First-principles data

With DFT-r2SCAN, we obtain for the neutral V$_{\mathrm{O}}$ defect in O$_6$Sr$_2$TaZr (space group P2$_1$/c, No. 14) (O-rich chemical potentials) a formation enthalpy of 6.83 eV.

With DFT-r2SCAN, we obtain for RbHf12B27 (space group P6/mmm) an E$_f$ of -0.91 eV/atom.

Calculations on Cl$_6$CuRu$_2$ (space group Cm, No. 8) with DFT-r2SCAN yield a calculated minimum direct energy gap of 0.29 eV.

Calculations on Ag$_{16}$Cd$_8$PbS$_8$Se$_{24}$Si$_7$ (space group Cm, No. 8) with HSEsol yield an E$_f$ of -0.46 eV/atom.

Calculations on CsHf12Sb4Te4 (space group Cmmm) with r2SCAN+rVV10 yield a volume per atom of 26.2 Å³ per atom.

With DFT-HSE06, we obtain for H$_6$N$_3$Y (space group R-3, No. 148) a calculated energy gap of 4.49 eV.

With DFT-r2SCAN, we obtain for O$_5$Sc$_4$ (space group I4/m, No. 87) a volume per atom of 11.6 Å³ per atom.

Calculations on Ga$_3$Ni (space group P-3m1, No. 164) with DFT-r2SCAN yield a K$_0$ of 93 GPa.

Calculations on AuS$_2$Tl (space group P4/mbm, No. 127) with DFT-r2SCAN yield an E$_f$ of -0.25 eV/atom.

With DFT-r2SCAN, we obtain for CaNi$_8$Zn$_4$ (space group I4/mmm, No. 139) a net spin moment of 0.00 μ_B/atom.

Calculations on SSiTe (space group P2$_1$/c, No. 14) with DD-r2SCANH with spin-orbit coupling yield a smallest vertical gap relative to the band gap E$_g$, both from DD-r2SCANH of 0.10 eV.

Calculations on AgAlMgS$_3$ (space group C222$_1$, No. 20) with DFT-HSE06 yield a volume per atom of 22.0 Å³ per atom.